vdW-DF-C09 gives Hf2 S6 Zr1 (space group C2/m, no. 12) (remark: doubtful) an electron effective mass m* of 0.54 m₀. GGA-PBEsol predicts that N4 O3 Sc2 Si3 (space group P-42<sub>1</sub>m, no. 113) has an electron effective mass m* of 1.02 m₀. GGA-PBEsol predicts that Ba1 F4 Sr1 (space group R-3m, no. 166) has an electron effective mass m* of 0.50 m₀. r2SCAN+rVV10 predicts that a 2D slab of Hf1 S1 Se1 (space group C2/m, no. 12) (3 layers) has an electron effective mass m* of 0.49 m₀. GGA-PBE predicts that Hf3ZrO8 (space group Immm) has an electron effective mass m* of 0.87 m₀. GGA-PBEsol predicts that Ge1 O8 Si1 Sn2 (space group P1, no. 1) has an electron effective mass m* of 0.57 m₀. GGA-PBE gives Ba2SrSc2S6 (space group I4mm) an electron effective mass m* of 0.96 m₀. r²SCAN gives Bi3 O4 Sc1 Se2 (space group Amm2, no. 38) an electron effective mass m* of 0.52 m₀. LDA predicts that O6 Pb5 Sn1 (space group Pm, no. 6) has an electron effective mass m* of 0.29 m₀. LDA predicts that a 2D slab of S1 Sb2 Se1 Te1 (space group R3m, no. 160) (1 layer) has an electron effective mass m* of 0.10 m₀. PBE+D3(BJ) gives a 2D slab of Br3 Y1 (space group C2/m, no. 12) (1 layer) an electron effective mass m* of 1.20 m₀. PBE+D3(BJ) predicts that MgCdSeS (space group Cm) has an electron effective mass m* of 0.16 m₀. GGA-PBEsol predicts that Hf1 S4 Ti1 (space group Pc, no. 7) (remark: doubtful) has an electron effective mass m* of 2.46 m₀. PBEsol+D3(BJ) gives a 2D slab of As2 S3 (space group P-1, no. 2) (1 layer) (remark: doubtful) an electron effective mass m* of 0.66 m₀. r2SCAN+rVV10 gives Sn2PtS3Se3 (space group Cm) an electron effective mass m* of 0.74 m₀. PW91 gives Al1 In1 O3 (space group R3c, no. 161) an electron effective mass m* of 0.27 m₀.